Calculated properties

crystal	system	theory	remark	ionization energy [eV]
Ge2SeTe	atomically thin sheet	PBEsol	doubtful	4.13